Computed values

1. ordered Mg0.75Cd0.25Te (P-43m), Rh replacing Cd (Rh(Cd)), ordered alloy: r2SCAN+rVV10 Bader charge on Rh for defect charge state q = +2 0.01 e, Bader charge on Rh for defect charge state q = +1 0.09 e, Bader charge on Rh for defect charge state q = 0 0.16 e, Bader charge on Rh for defect charge state q = -1 0.01 e